| crystal | space group | theory | remark | ΔE_mix vs. Pa-3 GeN2 and Pa-3 GeP2 [meV/atom] |
|---|---|---|---|---|
| Ge2 N3 P1 | P2_1, monoclinic | DFT-PBEsol | doubtful: the cell and its end members may not have kept one structure | 183.8 |